Calculated properties

crystal  symmetry  case  method  remark  result
Sr2Pb  Pnma, orthorhombic  (110)-oriented surface, thickness t = 9.1 Å  rev-vdW-DF2  doubtful: it includes the strain energy of another functional's geometry  specific surface energy 0.7 J m-2
Na2CdSnSe4  I-42m, tetragonal  -  hybrid DFT (HSE06)  -  lattice parameter a 7.733 angstrom; c-axis lattice parameter 6.881 angstrom; D_calc 4.787 g/cc; mean nearest-neighbour distance 2.736 angstrom; average bond length from Cd to its 4 closest atoms 2.708 angstrom
ZrPt2S3Se3  P3m1  Te substituting for Se (site 2 of 3), 1 in 12  rVV10  -  electronic density of states near the Fermi level (within about 0.4 eV) 0.142 states/eV per atom
Zr4O  R-3, rhombohedral  neutral interstitial Zr (Zr_i), calculated in a cell of 30 atoms  r2SCAN+SOC  -  electronic density of states near the Fermi level (within about 0.4 eV) 0.660 states/eV per atom
La4GeP2  Cmcm, orthorhombic  (010)-oriented surface, thickness t = 13.7 Å  vdW-DF3-opt2  -  work function 3.1 eV
Hg6SeTe5  Pm  neutral Te vacancy (site 2 of 5), 24-atom cell  hybrid DFT (HSE06)  -  theoretical max. energy gap near EF 0.520 eV; theoretical HOMO-LUMO gap 0.520 eV
BaPbF6  R-3m, rhombohedral  O incorporated on the F sublattice (O_F), 2.08% O substitution  DFT (r2SCAN)  -  theoretical max. energy gap near EF 2.400 eV; theoretical HOMO-LUMO gap 2.400 eV
InGa4N2As3  R3m, rhombohedral  -  DFT (PBEsol)  without LO-TO splitting  highest Γ-point phonon frequency 604 1/cm
NbFeNi2  I4/mmm  V substituting for Nb, 1 in 9  DFT (PBEsol)  doubtful  electronic density of states near the Fermi level (within about 0.4 eV) 0.815 states/eV per atom; spin polarization around the Fermi energy -46.17 %; total spin moment ms of the cell 15.6 μB; largest local spin magnetic moment μ_spin 1.886 μB
Na2IrO4  C2/m, monoclinic  (001)-oriented surface, thickness t = 10.4 Å  hybrid DFT (HSE06)  -  total magnetic moment per atom 0.1 μB per atom
Pd2Ni  I4/mmm, tetragonal  (001)-oriented surface, thickness t = 5.4 Å  DFT (PBEsol)  -  electronic density of states near the Fermi level (within about 0.2 eV) 1.472 states/eV per atom; spin polarization around the Fermi energy -66.64 %; largest local spin magnetic moment μ_spin 0.920 μB
HfTiGe2O8  Cm  N substituting for O (site 4 of 8), 1 in 24  DFT (r2SCAN)  -  total spin moment ms of the cell 1 μB; largest local spin magnetic moment μ_spin 0.696 μB
ScRuNiSi2  I-4m2, tetragonal  (100)-oriented surface, thickness t = 5.8 Å  DFT (PBEsol)  -  work function 4.5 eV
NbNiSi2  P4/nmm, tetragonal  (100)-oriented surface, thickness t = 8.9 Å  TM  -  electronic density of states near the Fermi level (within about 0.2 eV) 0.849 states/eV per atom; spin polarization around the Fermi energy -0.38 %; largest local spin magnetic moment μ_spin 0.014 μB
SrIn6Ga2  P4/mmm, tetragonal  neutral H interstitial (H_i), calculated in a cell of 36 atoms  DFT (r2SCAN)  -  electronic density of states near the Fermi level (within about 0.4 eV) 0.397 states/eV per atom
SrMn2SiGe  Cmcm, orthorhombic  -  DFT (r2SCAN)  -  electronic density of states near the Fermi level (within about 0.4 eV) 0.413 states/eV per atom; spin polarization around the Fermi energy -4.62 %; arithmetic mean of the Voigt and Reuss shear moduli 50.98 GPa; Hill-averaged Young's modulus 120.7 GPa; largest local spin magnetic moment μ_spin 3.965 μB; mixing energy relative to SrMn2Ge2 and SrMn2Si2 in the I4/mmm structure 0.588 meV/atom
ordered Sn0.5Ge0.5Si2N4  I-4, tetragonal  neutral Sn vacancy defect (v_Sn), calculated in a cell of 56 atoms  AM05  -  total spin moment ms of the cell 4.001 μB; largest local spin magnetic moment μ_spin 0.457 μB
SrLaPd2As2  P-3m1, trigonal  -  DFT (r2SCAN)  -  lattice parameter a 4.347 angstrom; c-axis lattice parameter 8.468 angstrom
MnBiO4  Cmmm, orthorhombic  (010)-oriented surface, thickness t = 10.1 Å  DFT (PBEsol)  -  specific surface energy 0.5 J m-2
RuSn  Cmmm, orthorhombic  -  DFT (PBEsol)  -  total magnetic moment per atom 0.2 μB per atom
ordered Hf0.5Ti0.5ZrSeO5  Cm, monoclinic  -  r2SCAN+D3(BJ)  -  V/N 13 Å^3/atom
Y3Co  Pnma  (001) surface, 12.3 Å film  DFT (PBEsol)  -  electronic density of states near the Fermi level (within about 0.2 eV) 1.349 states/eV per atom
SnPt3SSe7  P3m1, trigonal  -  DFT (r2SCAN)  -  electronic density of states near the Fermi level (within about 0.4 eV) 0.124 states/eV per atom
VPt3S2Se6  -  Rh incorporated on the Pt sublattice (Rh_Pt) (site 3 of 3) in a sheet, 16.7% Rh substitution  DFT (r2SCAN)  -  CBM depth below vacuum 5.4 eV
ordered In0.2Ga0.4Al0.4N  I4mm, tetragonal  -  r2SCAN+SOC  -  theoretical electronic band gap 0.9 eV
keithconnite (Pd20Te7)  -  Mn incorporated on the Pd sublattice (Mn_Pd) (site 3 of 4), on 1 of 20 sublattice sites  vdW-DF-cx  -  electronic density of states near the Fermi level (within about 0.4 eV) 0.465 states/eV per atom; spin polarization around the Fermi energy -4.23 %; total spin moment ms of the cell 4.411 μB; largest local spin magnetic moment μ_spin 4.025 μB
half-Heusler NbCoGe  -  -  DFT (r2SCAN)  -  arithmetic mean of the Voigt and Reuss shear moduli 108.7 GPa; Hill-averaged Young's modulus 275.3 GPa; C11 343.4 GPa; C12 123.3 GPa; C44 107.7 GPa; Poisson's ratio (Hill) 0.267
ordered SrRhGe0.5Si0.5  P4mm, tetragonal  neutral Sr vacancy defect (v_Sr) (next to 4 Rh and 4 Si), pure-element reservoirs, 24-atom supercell  hybrid DFT (HSE06)  doubtful: it includes the strain energy of another functional's geometry  formation energy 2.6 eV
ScWCr4  F-43m  Mo substituting for W, 12.5% Mo  DFT (r2SCAN)  -  lattice parameter a 6.886 angstrom; doped-site bond distance d_avg, averaged over the 16 nearest neighbours 2.889 angstrom; lattice volume change on a per-atom basis 0.115 %
Ca2CoC2N2  C2/c, monoclinic  Cu incorporated on the Co sublattice (Cu_Co), on 1 of 4 sublattice sites  AM05  doubtful: it includes the strain energy of another functional's geometry  ΔE_sub 1.8 eV
Ca2C3  Pnnm  -  DFT (PBEsol)  -  formation energy from the elements -0.1 eV/atom
Ti4FeZn  P4/mmm, tetragonal  neutral Fe vacancy defect (v_Fe), pure-element reservoirs, 24-atom supercell  MACE-MPA-0 (machine-learned potential)  -  formation energy 1.4 eV